Simulation summary

HSE06 with r²SCAN's spin-orbit shift run on Sb₂Te₃/MoTeS heterobilayer finished: calculated Eg(MoTeS) = 1.49 eV, calculated Eg(Sb₂Te₃) = 0.718 eV
HSE06 with r²SCAN's spin-orbit shift run on WSeS/WSSe heterobilayer finished: calculated Eg(WSSe) = 1.90 eV, calculated Eg(WSeS) = 1.90 eV
HSE06 with r²SCAN's spin-orbit shift run on Bi₂Te₂S/PtSe₂ heterobilayer finished: calculated Eg(PtSe₂) = 1.74 eV
HSE06 with r²SCAN's spin-orbit shift run on SnS₂/ZnPS₃ heterobilayer finished: calculated Eg(ZnPS₃) = 3.43 eV, calculated Eg(SnS₂) = 2.46 eV
HSE06 with r²SCAN's spin-orbit shift run on PdSe₂/WS₂ heterobilayer finished: calculated Eg(WS₂) = 2.04 eV, calculated Eg(PdSe₂) = 2.25 eV
HSE06 with r²SCAN's spin-orbit shift run on SrFI on MoSSe finished: calculated Eg(MoSSe) = 1.94 eV, calculated Eg(SrFI) = 5.42 eV
HSE06 with r²SCAN's spin-orbit shift run on CdCl₂/Cu₂WS₄ heterobilayer finished: calculated Eg(Cu₂WS₄) = 2.48 eV, calculated Eg(CdCl₂) = 5.39 eV
HSE06 with r²SCAN's spin-orbit shift run on SnO/HfSSe heterobilayer finished: calculated Eg(HfSSe) = 1.41 eV, calculated Eg(SnO) = 3.96 eV
HSE06 with r²SCAN's spin-orbit shift run on BN/W₀.₂₅Mo₀.₇₅Se₂ heterobilayer finished: calculated Eg(Mo₀.₇₅W₀.₂₅Se₂) = 1.78 eV, calculated Eg(BN) = 5.65 eV
HSE06 with r²SCAN's spin-orbit shift run on InOCl/PdSe₂ heterobilayer finished: calculated Eg(PdSe₂) = 2.25 eV, calculated Eg(InOCl) = 4.25 eV
HSE06 with r²SCAN's spin-orbit shift run on PtSe₂/GaGeTe heterobilayer finished: calculated Eg(GaGeTe) = 1.58 eV, calculated Eg(PtSe₂) = 1.74 eV
HSE06 with r²SCAN's spin-orbit shift run on PtSeS/PtS₂ heterobilayer finished: calculated Eg(PtS₂) = 2.62 eV, calculated Eg(PtSeS) = 2.11 eV
HSE06 with r²SCAN's spin-orbit shift run on HfSSe/WTe₂ heterobilayer (remark: unreliable, as it has next to no gap) finished: calculated Eg(WTe₂) = 1.14 eV, calculated Eg(HfSSe) = 1.41 eV
HSE06 with r²SCAN's spin-orbit shift run on MgAl₂S₄/SnSb₂Te₄ heterobilayer finished: calculated Eg(SnSb₂Te₄) = 0.585 eV, calculated Eg(MgAl₂S₄) = 3.02 eV
HSE06 with r²SCAN's spin-orbit shift run on MoTe2 on Mo0.25W0.75Te2 finished: calculated Eg(Mo₀.₂₅W₀.₇₅Te₂) = 1.22 eV, calculated Eg(MoTe₂) = 1.37 eV
HSE06 with r²SCAN's spin-orbit shift run on PdS₂/HfSe₂ heterobilayer finished: calculated Eg(HfSe₂) = 1.13 eV, calculated Eg(PdS₂) = 2.21 eV